DFT results

DFT-PBEsol predicts that tetragonal calcium titanate perovskite (+1.5% strain along [110], no Poisson relaxation) has a theoretical VBM–CBM gap of 2.31 eV. Experimentally, unstrained CaTiO3 (perovskite, Pnma) has a band gap of 3.5 eV (approximate).
optB88-vdW gives Sc2PSb (space group P63/mmc) (on the lattice of Sc2PBi) a theoretical VBM–CBM gap of 0.00 eV.
DFT (LDA) gives antimony oxychloride (SbOCl) (space group P4/nmm) (same cell size and shape as GdOCl) a theoretical VBM–CBM gap of 1.56 eV.
vdW-DF3-opt2 predicts that ordered Ba₀.₅Sr₀.₅Ga (space group C2) has a theoretical VBM–CBM gap of 0.00 eV.